DFT results

[LC-ωPBE-D3(BJ)/SMD//B3LYP-D4 with no outer waters and a literature proton hydration energy] aqueous-phase deprotonation [Ba(NH3)(H2O)8]²⁺ → [Ba(NH3)(OH)(H2O)6]⁺ + H⁺ + H2O (remark: the same calculation in ωB97M-V/SMD missed its lab check; the method's mean absolute error on like measurements is 4.1 log units): −log₁₀ K_a (T = 25 °C) = 15.8
[PBE0-D3(BJ)/SMD//B3LYP-D4 with 12 explicit outer waters] the aqueous equilibrium [BF2(OH)2]⁻ ⇌ [BOF2(OH)]²⁻ + H⁺ (remark: the same calculation in ωB97M-V/SMD missed its lab check; the method's mean absolute error on like measurements is 2.2 log units): −log₁₀ K_a (T = 25 °C) = 15.9